DFT results

formula	system	functional	remark	result
Zr(NMe2)4 adsorbed on W(110), with half a layer of O in threefold hollows (2×1)	molecularly adsorbed at 0.88 per nm²	rev-vdW-DF2	partly dissociated, with a bond stretched by over 18%	shortest Zr_ads–O_surf bond distance 2.23 Å
adsorbed ZrCl4 on amorphous SiO2 at an OH coverage of 4.1 groups per nm²	molecularly adsorbed at 0.69 per nm²	r2SCAN+rVV10	distant slab atoms move, so it may depend on the cell's size; one small patch, and a learned potential made the glass; the surface is metastable, as it has a lower form	shortest Zr_ads–O_surf bond distance 2.33 Å; shortest donor-H-to-acceptor distance in O-H···Cl hydrogen bonds from the surface 2.39 Å; largest Δr(Zr–Cl) upon adsorption 0.115 Å